Calculated properties

| Compound | Symmetry | System | Method | Result |
|---|---|---|---|---|
| HfIrCu | Cmcm | -2.25% biaxial strain in the (010) plane, other dimensions held | rVV10 | density of electronic states g(E) within roughly 0.2 eV on either side of the Fermi level 0.518 states/eV per atom |
| tetragonal Nb4Si4TaTi | P4/m | - | MS2 | density of electronic states g(E) within roughly 0.4 eV on either side of the Fermi level 0.482 states/eV per atom; mixing energy relative to TiNb2Si2 and TaNb2Si2 in the P4/mbm structure -1.853 meV per atom |
| tetragonal Ni2RuY3 | P4/mmm | same cell size and shape as Y3RuAu2 | r2SCAN+rVV10 | density of electronic states g(E) within roughly 0.2 eV on either side of the Fermi level 0.584 states/eV per atom |
| Hf2Si2SeS | P4mm | on the lattice of Hf2Ge2SeS | r2SCAN | lowest zone-center optical phonon frequency (negative if imaginary) 86.68 cm^-1 |